Simulation summary

MnFePd3Ni3 [P-4m2], +0.5% biaxial strain in the (001) plane by PBEsol => volume 12.6 Å³ per atom
Ti2GaB [P63/mmc] by PBEsol => density of states within about 0.2 eV of the Fermi level 0.659 states/eV per atom